Computed values

According to PBE, TaN (space group P-62m) has a formation energy from the elements of -1.18 eV atom⁻¹. Experiment gives TaN (phase not stated) a formation enthalpy of -252.4 kJ/mol (298 K).
At the PBE level, a neutral P vacancy in Ca3PCl3 (space group Pm-3m) (28-atom cell, from the pure elements) shows a ΔEf of 4.29 eV.
According to r²SCAN, the ZrTa₂C₃ (010) surface (space group Immm, orthorhombic) (6.8-Å-thick slab) has an E_vac − EF of 3.30 eV.
According to r²SCAN, a neutral Cu interstitial in SnSi3 (space group R3m) (28-atom cell) has a max. displacement of host atoms of 0.044 angstrom.
At the PBEsol level, the (11-20) surface of C2Si (space group P3m1) (7.3 Å film) shows a theoretical band gap Eg of 0.00 eV.
At the r²SCAN level, the PdNiSi₂ (010) surface (space group P2₁/m, monoclinic) (5.1-Å-thick slab) (remark: doubtful: it includes the strain energy of another functional's geometry) shows a surface formation energy of 1.66 J/m^2.
According to PBEsol, the MnP-type PtSi (100) surface (5.6-Å-thick slab) has a mean NN distance of 2.377 angstrom, a geometric slab thickness excluding atomic radii of 4.537 angstrom and a minimum nearest-neighbour distance of 2.363 angstrom.
According to PBEsol, double perovskite LiLa₂TaO₆ (remark: doubtful) has a direction-averaged hole mass mh (harmonic mean) of 1.465 m₀.
According to LDA, the (11-20) surface of ScAlN2 (space group P3m1) (6.7 Å film) has a valence band maximum below the vacuum level of 4.52 eV.
At the PBEsol level, the point defect Mn_Na in TlNaF₂ (space group R3̄m, rhombohedral) (sublattice concentration 1/7) (remark: doubtful) shows an energy of substitution of 2.06 eV.
At the PBEsol level, SrPbNiWO₆ (space group F4̄3m, cubic) (remark: doubtful) shows a conduction-band effective mass of 0.67 m₀.
At the PBE+D3(BJ) level, the (11-20) surface of Cd2SSe (space group R3m) (6.3 Å film) (remark: doubtful: it includes the strain energy of another functional's geometry) shows a surface formation energy of 0.60 J/m^2.
According to HSE06, the (11-20) surface of Zn2SSe (space group R3m) (4.0 Å film) has a theoretical direct gap Eg,dir of 3.671 eV.
At the LDA level, BePdF6 (space group R-3) shows a direction-averaged hole mass mh (harmonic mean) of 3.055 m₀.
According to rev-vdW-DF2, an ultrathin sheet of rucklidgeite (PbBi₂Te₄) (space group R3̄m, rhombohedral) (1-layer) has a valence band maximum below the vacuum level of 5.58 eV.
At the PBEsol level, the point defect Cd_In in InSb (sublattice concentration 1/16) (remark: doubtful) shows an energy of substitution of 0.36 eV.
According to PBEsol, a neutral Be-on-Ru antisite in Be4MnRu (space group P63mc) (36-atom cell) has an electronic DOS in a window of about ±0.4 eV centered on the Fermi energy of 0.414 states/eV per atom, a spin polarization P close to the Fermi level of 18.35 %, a total magnetic moment per cell of 16.69 μ_B and a maximum site-projected spin moment of 2.532 μ_B.
According to r²SCAN, K3B2Ta2NbO12 (space group Amm2) has a formation energy from the elements of -2.86 eV atom⁻¹.
At the HSE06+D3(BJ) level, the point defect V_P× in wurtzite InP (space group P6₃mc, hexagonal) (36-atom supercell) (remark: doubtful) shows a total magnetic moment per cell of 1 μ_B.
According to PBE+D3(BJ)-ATM, the wurtzite AlAs (112̄0) surface (space group P6₃mc, hexagonal) (6.0-Å-thick slab) has a theoretical direct gap Eg,dir of 1.371 eV. Measurements on bulk AlAs (zincblende, F-43m) find a smallest direct gap of 3.14 eV (300 K, transmission).
According to PBE, a thin (100)-oriented layer of LiNiP (thickness: approx. 8 Å, indexing: ordered cell) has an E_vac − EF of 4.34 eV.
At the PET-MAD-S 1.6 (machine-learned potential) level, the (11-20) surface of TaWC (space group P3m1) (4.6 Å film) shows a surface formation energy of 3.70 J/m^2.
According to PBE, the (010) surface of YInScAlN4 (space group Cm) (8.8 Å film) has a valence band maximum below the vacuum level of 4.15 eV.
According to PET-OMAD-S (machine-learned potential), ordered PdSi₀.₂₅Ge₀.₇₅ (space group R3, rhombohedral) has a V/N of 15.0 A^3/atom.